With DFT (PBE), we obtain for orthorhombic TiZrSr2O6 in #38 (remark: doubtful: it includes the strain energy of another functional's geometry) an E_form of -3.19 eV per atom.
With r2SCAN meta-GGA, we obtain for cubic GaGe3 in #225 an E_form of 0.49 eV per atom.